Simulation summary

| Compound | Space group | Theory | Result |
|---|---|---|---|
| orthorhombic Hf₃Ir₃Ge₂ (hafnium iridium germanide) | Cmcm, no. 63 | r2SCAN meta-GGA | volume 17.5 Å³ per atom |
| BaCaGa4O8 | Imm2 | DFT (PBE) | energy of formation -2.22 eV per atom |
| BaHgSn | P63/mmc | r2SCAN meta-GGA | density 7.39 g/cm³; cohesive energy 2.62 eV/atom; states at Fermi level 0.09 per eV per atom |
| tetragonal CaAgF₄ (calcium silver fluoride) | I4/mcm, no. 140 | r2SCAN meta-GGA | largest atomic moment 0.58 μB; magnetisation 0.00 T; lead of parallel spins over the best other order -4 meV per magnetic atom |